Simulation summary

Formula; Symmetry; Theory; Remark; Energy relative to the composition-weighted average of Ti5Pd and Ti5Pt in their Cmmm forms [meV per atom]
Ti10PdPt; C2/m; PET-OMAD-S (machine-learned potential); doubtful: the cell and its end members may not have kept one structure; -1.652